First-principles data

Compound & Space group & Theory & Result \\
\hline
ZnCdSeS & R3m & r2SCAN shifted to the HSE06 gap & computed E$_{onset}$ − E$_g$ 0.06 eV; direct absorption onset at α = 10 μm⁻¹ 3.58 eV; α$_{direct}$ at λ = 589 nm 2.4 per μm; ideal solar cell efficiency for a 0.5 μm thick absorber with direct absorption only 26.3 % \\
LiTl2CuS2 & Ibam & r2SCAN+rVV10 & m$_h$* (DOS) 1.2 mₑ; 300 K effective density of valence-band states N$_V$ 3.4e+19 cm^-3; valence-band separation E$_{v1}$ − E$_{v2}$ 0.23 eV \\
strontium yttrium gold sulfide SrYAuS$_3$ & P2$_1$/m & DFT (r2SCAN) & density-of-states mass of conduction electrons 0.44 mₑ; conduction band effective density of states N$_c$ at 300 K 7.4e+18 cm^-3; energy separation between the two lowest conduction bands 0.90 eV; m$_h$* 0.57 mₑ; m$_h$* (DOS) 0.98 mₑ; 300 K effective density of valence-band states N$_V$ 2.4e+19 cm^-3 \\
lithium europium iron nitride LiEu$_2$Fe$_2$N$_3$ & C2/c & DFT (r2SCAN) & stiffness matrix element C$_{11}$ 142 GPa; stiffness matrix element C$_{12}$ 44.9 GPa; stiffness matrix element C$_{13}$ 69.6 GPa; stiffness matrix element C$_{22}$ 185 GPa; stiffness matrix element C$_{23}$ 42.4 GPa; stiffness matrix element C$_{33}$ 133 GPa \\